At the vdW-DF3-opt2 level, Zr2Au2C (space group R-3m, no. 166) shows a V/N of 17.2 A^3/atom.
According to TASK, C20H14MnS10 (space group P-1, no. 2) has a largest single-site spin moment (m_max) of 3.957 μB.
According to r2SCAN+SOC, Pb2RuTaO6 (space group P4/mmm, no. 123) (external pressure of 15 GPa) has an average DOS within approximately ±0.2 eV of the Fermi level of 0.204 states/eV per atom, a largest single-site spin moment (m_max) of 0.774 μB and a largest magnitude of the atomic orbital moment μ_L of 0.021 μB.
According to GGA-PBEsol, BaLaSe2F (space group P4/nmm, no. 129) has a ΔE_f of -2.54 eV per atom.
According to HSE06+D3, PbZnTe2 (space group R3m, no. 160) ((0001) biaxial strain, ε = +1%) has a computed E_g (direct) of 1.192 eV, an energy relative to the unstrained structure of 1.367 meV atom⁻¹ and a mean in-plane stress (negative in compression) of 0.638 GPa.
According to GLLB-SC, InAlSe2 (space group I-42d, no. 122) (external pressure of 0.5 GPa) has an orientationally averaged effective hole mass (harmonic average) of 0.500 m_e.
According to GGA-PBEsol, ZnPd2Ag (space group Fm-3m, no. 225) has an average DOS within approximately ±0.2 eV of the Fermi level of 0.190 states/eV per atom and a Fermi velocity averaged over the Fermi surface of 9.408 10⁵ m/s.
According to HSE06, Na5AgAs2 (space group R-3m, no. 166) has a V/N of 23.8 A^3/atom.